compound  symmetry  method  calculated least direct gap [eV]
trigonal Rb3Cu2HgF9  P-3m1  HSE06  3.03
triclinic Cu3Mo2O8(OH)2  P-1  HSE06  3.83